Computed values

| Crystal | Symmetry | Functional | Lattice constant a [Å] | Lattice constant c [Å] | Density [g/cm³] | Mean distance to the nearest neighbour [Å] | Shortest distance from Ag to its first shell of neighbours [Å] | Longest distance from Ag to its first shell of neighbours [Å] |
|---|---|---|---|---|---|---|---|---|
| trigonal Ag$_2$ZnIn$_2$S$_5$ | P3m1 | PBE+D3(BJ) | 3.961 | 35.80 | 4.582 | 2.415 | 2.371 | 2.589 |